DFT results

1. aqueous acid attack by H3O⁺ on cluster-modeled ZrO2 (Zr(OH)3-OZr(OH)3) with hydrolytic Zr-O bond rupture, explicit solvation by 6 extra waters, 1 molar etchant, hydrolytic mechanism: ωB97M-V/SMD//B3LYP-D4 (remark: this method missed its lab check; the metal has fewer neighbors than in many solids, so may react far more easily than its film; the metal may hold too few waters; ωB97M-V's barriers on metals are below measured ones; forms with a further bridge, which can be much lower, were left out) gas-phase electronic component of the free-energy barrier at 25 °C 105.0 kJ/mol, implicit solvation term in ΔG‡ (25 °C) -43.5 kJ/mol, ΔZPVE term in ΔG‡ (25 °C) -0.1 kJ/mol, thermal enthalpy part of the Gibbs energy barrier at 25 °C -1.7 kJ/mol, entropy term (-TΔS) of the free energy barrier at 25 °C 3.4 kJ/mol
2. aqueous H2O2 oxidation of Si–H in Si(OSiH3)2(SiH3)-H with NH3 present, a native-oxide-on-silicon cluster model, 3 extra explicit H2O, preassociated etchant at 1 mol/L, multistep oxidation: ωB97M-V/SMD//B3LYP-D4 (remark: this method missed its lab check; probably too high, as this functional overestimates saddles with a long O-O bond) gas-phase electronic component of the free-energy barrier at 25 °C 34.1 kJ/mol, implicit solvation term in ΔG‡ (25 °C) -22.5 kJ/mol, ΔZPVE term in ΔG‡ (25 °C) 8.4 kJ/mol, thermal enthalpy part of the Gibbs energy barrier at 25 °C -3.1 kJ/mol, entropy term (-TΔS) of the free energy barrier at 25 °C 65.9 kJ/mol
3. reaction of HF with Ga(OH)2(H2O)–AsH2 (model compound for GaAs) that cleaves the Ga–As linkage in aqueous solution, microsolvated by 6 extra waters, 1 mol/L etchant, metal binds the entering ligand first: ωB97M-V/SMD//B3LYP-D4 (remark: this method missed its lab check; the metal has fewer neighbors than in many solids, so may react far more easily than its film; the metal may hold too few waters; ωB97M-V's barriers on metals are below measured ones) gas-phase electronic component of the free-energy barrier at 25 °C 112.6 kJ/mol, implicit solvation term in ΔG‡ (25 °C) -25.9 kJ/mol, ΔZPVE term in ΔG‡ (25 °C) -13.9 kJ/mol, thermal enthalpy part of the Gibbs energy barrier at 25 °C -0.6 kJ/mol, entropy term (-TΔS) of the free energy barrier at 25 °C 2.2 kJ/mol